First-principles data

We ran r2SCAN meta-GGA on Hf27P16 [Immm] and found that its electrons per atom (filled shells, Hf 5d) is 3.2, its band centre from the Fermi level (filled shells, Hf 5d) is -2.53 eV, its electrons per atom (filled shells, P 3p) is 3.7 and its band centre from the Fermi level (filled shells, P 3p) is -4.45 eV. When MgCuGe [I4/mmm] is calculated with r2SCAN meta-GGA, the mean Bader charge (Mg) is 1.60 e, the mean Bader charge (Cu) is -0.39 e and the mean Bader charge (Ge) is -1.21 e. We ran r2SCAN+rVV10 on SrLaAuTe2S [Cmcm] and found that its mean electron effective mass is 0.43 electron masses. When K4BrCl3 [Cmmm] is calculated with r2SCAN+rVV10, the volume is 31.5 Å³ per atom. We ran HSE06 hybrid DFT on YIrO4 [P21/c] and found that its electron mass in the lightest direction is 1.7 m_e, its electron mass in the heaviest direction is 41 m_e, its electron density of states mass is 6.8 m_e, its effective density of conduction states at 300 K is 4.5e+20 per cm³, its hole mass is 3.1 m_e and its hole mass in the lightest direction is 2.2 m_e. We ran r2SCAN shifted to the HSE06 gap on Cs3AcSb2O8 [P-3m1] and found that its refractive index at long wavelengths is 1.74, its electronic permittivity is 3.03, its refractive index at 589 nm is 1.77, its birefringence at long wavelengths is 0.039, its birefringence at 589 nm is 0.043 and its Abbe number is 37. When Ag4Zn [I4/m] is calculated with r2SCAN meta-GGA, the electrons per atom (filled shells, Ag 4d) is 9.9, the band centre from the Fermi level (filled shells, Ag 4d) is -4.96 eV, the electrons per atom (filled shells, Zn 3d) is 10 and the band centre from the Fermi level (filled shells, Zn 3d) is -7.67 eV. When ZnFeSiO4·H2O [Cc] is calculated with r2SCAN+U, the mean electron effective mass is 0.43 electron masses. We ran r2SCAN+rVV10 on BaCaSe2 [R3m] and found that its mean Bader basin volume (Ba) is 28.3 Å³, its mean Bader basin volume (Ca) is 14.3 Å³ and its mean Bader basin volume (Se) is 39.7 Å³. We ran r2SCAN shifted to the HSE06 gap on La2CrTaN5 [P2_1] and found that its refractive index at long wavelengths is 3.11, its electronic permittivity is 9.70, its refractive index at 589 nm is 3.28, its birefringence at long wavelengths is 0.361, its birefringence at 589 nm is 0.718 and its onset of direct absorption at 1 per μm is 1.36 eV. When Zr4TiIn5 [P4/mmm] is calculated with r2SCAN meta-GGA, the electrons per atom (filled shells, Zr 4d) is 3.1, the band centre from the Fermi level (filled shells, Zr 4d) is -1.59 eV, the electrons per atom (filled shells, Ti 3d) is 2.9, the band centre from the Fermi level (filled shells, Ti 3d) is -1.62 eV, the electrons per atom (filled shells, In 5s) is 1.1 and the band centre from the Fermi level (filled shells, In 5s) is -6.22 eV. We ran r2SCAN meta-GGA on Zr4C2SbSe [P-6m2] and found that its width of hyperbolic range is 0.00 eV and its mean interband ε2 from 800 to 2500 nm is 33. We ran r2SCAN meta-GGA on La3Pd3Cu2 [Cmcm] and found that its interband ε2 (0.5 eV) is 77, its interband ε2 (0.75 eV) is 53, its interband ε2 (1 eV) is 42, its interband ε2 (1.25 eV) is 30, its interband ε2 (1.5 eV) is 22 and its interband ε2 (2 eV) is 13. When Re2SCl8 [C2/m] is calculated with r2SCAN+rVV10, the mean Bader charge (Re) is 1.79 e, the mean Bader charge (S) is -0.30 e and the mean Bader charge (Cl) is -0.41 e. When Y3Mg3RhPtCu [P-6] is calculated with r2SCAN meta-GGA, the permittivity at 633 nm (ε1) is -7.4 and the permittivity at 633 nm (ε2) is 18. We ran r2SCAN meta-GGA on NiPd4Al [Cmmm] and found that its volume is 13.9 Å³ per atom. We ran r2SCAN meta-GGA on CsRb2PdF5 [P4/mbm] and found that its electron mass (along c) is 22 m_e. When BaRuAl4 [Pmma] is calculated with r2SCAN meta-GGA, the formation energy is -0.43 eV per atom. We ran r2SCAN meta-GGA on La6AuSi2 [Immm] and found that its states at the Fermi level is 0.90 per eV per atom. We ran r2SCAN meta-GGA on PdCuZn2 [Fm-3m] and found that its absorption of a small sphere in water (400 to 700 nm) is 41 μm²/μm³ and its absorption of a small sphere in water (700 to 1350 nm) is 0.53 μm²/μm³. When elpasolite Cs2NaBiF6 is calculated with r2SCAN meta-GGA, the shear modulus is 19.5 GPa, the Young's modulus is 49.8 GPa, the Poisson ratio is 0.27, the density is 5.30 g/cm³, the hydrostatic bulk modulus is 36.8 GPa and the universal anisotropy index is 0.05. We ran r2SCAN+U on MnSn2O6 [P42/mnm] and found that its gap slope with pressure is 39.9 meV/GPa, its theoretical gap slope with log volume is -8.51 eV, its theoretical least direct gap slope with log volume is -8.53 eV, its log moment slope with log volume is 0.57 and its hydrostatic bulk modulus is 213 GPa. We ran r2SCAN meta-GGA on Y2Au6Ga [P-3m1] and found that its unscreened plasma energy of free electrons is 4.76 eV, its least unscreened plasma energy over polarisations is 4.23 eV, its lowest plasmon is 11.30 eV, its plasmonic quality −ε1/ε2 at 633 nm is 0.84, its sunlight absorbed by an opaque piece is 29 % and its daylight through a 10 nm film is 29 %. We ran r2SCAN meta-GGA on Rb3Na2CuF9 [P-3m1] and found that its states at the Fermi level is 0.73 per eV per atom.